Calculated properties

Bi10Te3 (R-3m, No. 166), neutral bismuth-site vacancy (site 2 of 5), Bi-rich limit, 52-atom supercell; rVV10; ΔEf 1.6 eV
TiPtSe3Te (P3m1), neutral Se vacancy (site 1 of 3), 24-atom cell, from the pure elements; MS-B86bl (remark: doubtful: it includes the strain energy of another functional's geometry); ΔEf 2.2 eV